Relaxed structures from a DFT study of N on O's site next to N on O's site in Y2O3 (Ia-3)

They can include metastable forms, forms that only their symmetry keeps from distorting, and reference structures, such as a clean host or a free molecule. Many lattices were held, and may come from another functional. Learned potentials proposed many of the starting structures, and made any amorphous part.

A supercell with the defect (2 N, 46 O and 32 Y atoms, charge +1, net moment 1 μB), relaxed in r2SCAN:
80
Lattice="0 10.6089 0 0 0 -10.6089 -10.6089 0 0" pbc="T T T"
Y -10.549 5.314 -10.56
Y -0.059 10.599 -10.56
Y -2.649 7.676 -10.546
Y -7.959 8.238 -10.547
O -6.805 1.375 -9.561
O -3.803 3.931 -9.56
O -9.058 6.65 -9.482
O -1.55 9.264 -9.481
O -1.061 1.5 -9.24
O -9.547 3.806 -9.24
O -4.255 6.811 -9.23
O -6.354 9.103 -9.23
O -3.939 1.051 -9.132
O -6.669 4.254 -9.132
O -1.378 6.331 -9.102
O -9.23 9.584 -9.104
Y -5.304 2.653 -8.302
Y -10.608 7.957 -8.297
Y -7.614 0.002 -7.955
Y -2.994 5.305 -7.954
Y -2.34 0.019 -7.934
Y -8.268 5.286 -7.935
Y 0 2.653 -7.631
Y -5.304 7.957 -7.613
O -9.23 1.06 -6.81
O -1.378 4.246 -6.809
O -6.669 6.348 -6.789
O -3.939 9.567 -6.789
O -6.344 1.499 -6.679
O -4.264 3.807 -6.679
O -9.57 6.804 -6.664
O -1.038 9.111 -6.663
O -1.488 1.386 -6.356
O -9.12 3.92 -6.356
O -3.81 6.682 -6.346
O -6.798 9.233 -6.348
Y -5.303 0 -5.311
Y -0.004 0.035 -5.332
Y -7.951 2.331 -5.329
Y -2.657 2.974 -5.328
Y -10.603 5.27 -5.333
Y -5.305 5.305 -5.311
Y -7.926 7.602 -5.315
Y -2.682 8.313 -5.315
O -3.814 1.376 -4.262
O -6.794 3.93 -4.263
O -1.536 6.648 -4.242
O -9.071 9.267 -4.242
O -9.55 1.526 -3.937
O -1.057 3.78 -3.936
O -9.211 6.312 -3.865
O -6.33 6.793 -3.913
O -4.277 9.122 -3.913
O -1.396 9.603 -3.864
O -6.678 1.056 -3.811
O -3.93 4.25 -3.81
Y 0.001 7.957 -3.235
Y -5.304 2.653 -2.997
Y -2.997 0.004 -2.652
Y -8.244 0.063 -2.728
Y -2.364 5.243 -2.728
Y -7.611 5.3 -2.652
Y 0 2.653 -2.307
Y -5.304 7.957 -2.29
O -1.388 1.073 -1.486
O -9.221 4.232 -1.486
O -3.81 6.387 -1.48
O -6.798 9.527 -1.482
O -4.271 1.5 -1.379
O -6.337 3.805 -1.379
O -9.118 1.268 -1.051
O -1.49 4.036 -1.051
N -0.458 7.436 -1.064
N -10.153 8.477 -1.063
O -6.767 6.667 -1.031
O -3.841 9.247 -1.029
Y -5.33 0.007 0.001
Y -2.664 2.331 -0.005
Y -7.944 2.974 -0.005
Y -5.279 5.298 0.001

A supercell with the defect (2 N, 46 O and 32 Y atoms, charge +1, net moment 1 μB), relaxed in HSE06:
80
Lattice="0 10.6089 0 0 0 -10.6089 -10.6089 0 0" pbc="T T T"
Y -5.33 0.008 -10.607
Y -10.547 5.315 -10.558
Y -5.278 5.298 -10.607
Y -0.061 10.598 -10.558
Y -2.65 7.675 -10.544
Y -7.958 8.239 -10.545
O -6.801 1.376 -9.559
O -3.806 3.929 -9.56
O -9.058 6.65 -9.481
O -1.55 9.265 -9.481
O -1.06 1.497 -9.238
O -9.547 3.809 -9.238
O -4.254 6.808 -9.229
O -6.355 9.106 -9.229
O -3.938 1.052 -9.133
O -6.67 4.253 -9.133
O -1.379 6.334 -9.104
O -9.229 9.581 -9.105
Y -5.304 2.653 -8.304
Y 0.001 7.957 -8.299
Y -7.612 0.002 -7.954
Y -2.996 5.304 -7.954
Y -2.336 0.017 -7.934
Y -8.271 5.288 -7.934
Y 0 2.653 -7.628
Y -5.304 7.957 -7.61
O -9.229 1.061 -6.807
O -1.379 4.244 -6.807
O -6.671 6.349 -6.786
O -3.937 9.565 -6.786
O -6.347 1.498 -6.68
O -4.261 3.808 -6.679
O -9.568 6.801 -6.665
O -1.04 9.114 -6.665
O -1.484 1.384 -6.356
O -9.124 3.921 -6.357
O -3.814 6.682 -6.349
O -6.794 9.233 -6.349
Y -5.303 0 -5.312
Y -0.005 0.034 -5.333
Y -7.951 2.332 -5.33
Y -2.657 2.974 -5.33
Y -10.603 5.271 -5.333
Y -5.305 5.305 -5.312
Y -7.927 7.6 -5.315
Y -2.681 8.315 -5.315
O -3.818 1.376 -4.26
O -6.79 3.93 -4.26
O -1.535 6.647 -4.236
O -9.072 9.268 -4.235
O -9.548 1.526 -3.938
O -1.06 3.78 -3.938
O -9.211 6.315 -3.871
O -6.333 6.79 -3.914
O -4.275 9.124 -3.914
O -1.397 9.599 -3.871
O -6.678 1.059 -3.814
O -3.93 4.247 -3.813
Y 0.001 7.957 -3.232
Y -5.304 2.653 -2.998
Y -3 0.003 -2.653
Y -8.243 0.071 -2.733
Y -2.364 5.235 -2.733
Y -7.608 5.302 -2.653
Y 0 2.653 -2.303
Y -5.304 7.957 -2.288
O -1.388 1.073 -1.482
O -9.22 4.232 -1.482
O -3.802 6.386 -1.479
O -6.805 9.528 -1.479
O -4.268 1.497 -1.379
O -6.34 3.808 -1.38
O -9.124 1.273 -1.056
O -1.484 4.032 -1.056
N -0.455 7.44 -1.069
N -10.155 8.473 -1.068
O -6.76 6.668 -1.032
O -3.848 9.246 -1.033
Y -2.664 2.326 -0.003
Y -7.944 2.979 -0.003

A supercell with the defect (2 N, 46 O and 32 Y atoms, charge +1, net moment 1 μB), relaxed in PBEsol:
80
Lattice="0 10.6089 0 0 0 -10.6089 -10.6089 0 0" pbc="T T T"
Y -10.552 5.311 -10.56
Y -0.056 10.603 -10.56
Y -2.652 7.671 -10.543
Y -7.956 8.244 -10.544
O -6.796 1.376 -9.56
O -3.811 3.929 -9.56
O -9.066 6.654 -9.481
O -1.542 9.26 -9.481
O -1.063 1.493 -9.237
O -9.545 3.813 -9.237
O -4.254 6.804 -9.227
O -6.355 9.109 -9.228
O -3.935 1.053 -9.138
O -6.672 4.252 -9.138
O -1.383 6.33 -9.106
O -9.226 9.584 -9.106
Y -5.304 2.653 -8.308
Y 0.001 7.957 -8.306
Y -7.608 0.002 -7.955
Y -3.001 5.304 -7.955
Y -2.331 0.017 -7.936
Y -8.277 5.289 -7.936
Y 0 2.653 -7.625
Y -5.305 7.957 -7.606
O -9.227 1.063 -6.803
O -1.381 4.242 -6.803
O -6.673 6.35 -6.784
O -3.935 9.564 -6.785
O -6.347 1.494 -6.682
O -4.262 3.811 -6.682
O -9.568 6.796 -6.668
O -1.04 9.119 -6.668
O -1.48 1.385 -6.357
O -9.128 3.92 -6.358
O -3.818 6.684 -6.349
O -6.791 9.231 -6.35
Y -5.302 0 -5.314
Y -0.004 0.034 -5.332
Y -7.951 2.329 -5.331
Y -2.657 2.977 -5.331
Y -10.604 5.272 -5.332
Y -5.306 5.305 -5.314
Y -7.928 7.597 -5.315
Y -2.68 8.318 -5.315
O -3.822 1.377 -4.26
O -6.786 3.929 -4.26
O -1.53 6.649 -4.236
O -9.077 9.266 -4.235
O -9.546 1.522 -3.938
O -1.061 3.784 -3.938
O -9.21 6.317 -3.869
O -6.334 6.787 -3.914
O -4.274 9.128 -3.914
O -1.398 9.597 -3.869
O -6.68 1.061 -3.82
O -3.928 4.245 -3.82
Y 0.001 7.957 -3.228
Y -5.303 2.653 -3.003
Y -3.003 0.005 -2.653
Y -8.243 0.069 -2.734
Y -2.365 5.237 -2.734
Y -7.605 5.3 -2.653
Y 0 2.653 -2.303
Y -5.304 7.957 -2.287
O -1.391 1.079 -1.48
O -9.218 4.227 -1.48
O -3.811 6.388 -1.476
O -6.797 9.527 -1.476
O -4.269 1.493 -1.382
O -6.339 3.812 -1.382
O -9.123 1.273 -1.058
O -1.485 4.033 -1.059
O -6.763 6.669 -1.034
N -0.445 7.434 -1.045
N -10.164 8.479 -1.044
O -3.845 9.245 -1.034
Y -5.328 0.007 0
Y -2.665 2.323 -0.005
Y -7.943 2.982 -0.005
Y -5.28 5.298 0

A supercell with the defect (2 N, 46 O and 32 Y atoms, charge +1, net moment 1 μB), relaxed in RPBE:
80
Lattice="0 10.6089 0 0 0 -10.6089 -10.6089 0 0" pbc="T T T"
Y -10.55 5.313 -10.563
Y -0.059 10.601 -10.563
Y -2.648 7.673 -10.549
Y -7.96 8.242 -10.55
O -6.809 1.371 -9.565
O -3.799 3.934 -9.566
O -9.05 6.648 -9.484
O -1.559 9.266 -9.484
O -1.056 1.508 -9.244
O -9.551 3.798 -9.244
O -4.26 6.816 -9.234
O -6.349 9.097 -9.234
O -3.94 1.047 -9.127
O -6.668 4.258 -9.127
O -1.375 6.325 -9.098
O -9.233 9.59 -9.098
Y -5.304 2.653 -8.302
Y 0.001 7.957 -8.297
Y -7.614 0.001 -7.955
Y -2.994 5.304 -7.955
Y -2.34 0.02 -7.934
Y -8.268 5.285 -7.935
Y 0 2.653 -7.631
Y -5.305 7.957 -7.614
O -9.232 1.056 -6.815
O -1.376 4.25 -6.815
O -6.667 6.343 -6.796
O -3.941 9.572 -6.796
O -6.341 1.506 -6.676
O -4.268 3.799 -6.676
O -9.575 6.81 -6.66
O -1.033 9.105 -6.66
O -9.116 3.923 -6.351
O -1.492 1.383 -6.35
O -3.803 6.68 -6.344
O -6.805 9.235 -6.344
Y -5.304 0 -5.312
Y -0.003 0.034 -5.331
Y -7.951 2.332 -5.327
Y -2.657 2.974 -5.327
Y -10.604 5.271 -5.332
Y -5.304 5.306 -5.311
Y -7.927 7.601 -5.314
Y -2.681 8.313 -5.315
O -3.81 1.374 -4.267
O -6.798 3.932 -4.267
O -1.542 6.648 -4.242
O -9.065 9.266 -4.241
O -9.554 1.531 -3.938
O -1.053 3.775 -3.938
O -9.214 6.305 -3.855
O -6.326 6.799 -3.917
O -4.282 9.116 -3.917
O -1.394 9.609 -3.855
O -6.677 1.05 -3.802
O -3.931 4.255 -3.802
Y 0.001 7.957 -3.232
Y -5.303 2.653 -2.996
Y -2.997 0.005 -2.652
Y -8.246 0.06 -2.726
Y -2.362 5.246 -2.726
Y -7.611 5.3 -2.652
Y 0 2.653 -2.309
Y -5.304 7.957 -2.291
O -1.386 1.072 -1.494
O -9.222 4.233 -1.494
O -3.813 6.387 -1.486
O -6.795 9.528 -1.486
O -4.275 1.506 -1.376
O -6.334 3.799 -1.376
N -0.456 7.431 -1.065
N -10.154 8.482 -1.064
O -9.112 1.263 -1.044
O -1.496 4.042 -1.045
O -6.777 6.664 -1.027
O -3.831 9.25 -1.028
Y -5.327 0.007 0
Y -2.663 2.333 -0.006
Y -7.945 2.972 -0.007
Y -5.281 5.298 0
